Ti₄N₅ in I4/m, dilute limit of Tc doping; r2SCAN meta-GGA; solution energy of Tc on the Ti site -0.58 eV; solution energy of Tc on the Ti site at saturation -0.27 eV; volume change per Tc atom substituting for Ti 0.1 Å3